DFT results

* SrCaNI (R-3m), (11-20) surface plane, 9.6 Å film: HSE06 hybrid DFT calculated minimum vertical band gap 1.786 eV
* Hf2TaGe2 (P4/mbm), neutral Ta vacancy, 30-atom cell, from the pure elements: LAK (remark: doubtful: it includes the strain energy of another functional's geometry) E_form 2.62 eV
* Ge2Si3 (C2/c), (001) surface plane, 9.3 Å film, hydrogen-capped: N12-SX ionization potential 5.13 eV
* Sn4Ge3C (Cm): DFT (PBEsol) atomic volume 24.9 A^3/atom
* AgCuIn2S4 (I-42m), (100) surface plane, 14.1 Å film: DFT (PBEsol) calculated minimum vertical band gap 0.382 eV
* SnS (Cmc21), sheet, 2 layers: r²SCAN+rVV10 mean distance to the closest neighbouring atom 2.588 Å, vertical distance between the top and bottom atoms 8.679 Å, mean spacing of neighbouring layers 5.730 Å
* InSbSe3 (P3m1), sheet, 3 layers: HLE17 (remark: doubtful) ionization potential 5.94 eV
* VSnS3Se (Ima2): DFT (PBEsol) magnetic moment 0.15 Bohr magnetons per atom
* Sc4FeCo3 (I4/mmm): DFT (PBEsol) (remark: without LO-TO splitting) ω_max(Γ) 327 cm-1
* CaIrFeGe2 (I-4m2), (100) surface plane, 6.1 Å film: DFT (PBEsol) mean distance to the closest neighbouring atom 2.498 Å, vertical distance between the film's topmost and bottommost nuclei 4.553 Å, shortest interatomic contact 2.312 Å
* Cs2PbCl2Br2 (I4/mmm), (100) surface plane, 5.6 Å film: HSE06 hybrid DFT calculated band gap 4.33 eV
* Y2ScIrGa3Ge2 (Amm2): HSE06 hybrid DFT heat of formation -0.93 eV/atom
* CdSe (P42/mnm), (001) surface plane, 6.5 Å film: HSEsol calculated band gap 2.18 eV [measured: bulk CdSe (hexagonal, P63mc): band gap 1.7 eV]
* LaRhSi2 (P21/m): DFT (PBEsol) near-Fermi-level density of states (DOS, window half-width ≈ 0.4 eV) 0.569 states/eV per atom
* Zr6MnIn2 (P-62m), neutral Zr interstitial, 27-atom cell, from the pure elements: PET-OMat-S (machine-learned potential) E_form 3.12 eV
* FeSb2O6, (100) film, about 9 Å thick, with S for the outermost O: DFT (PBEsol) ionization potential 5.62 eV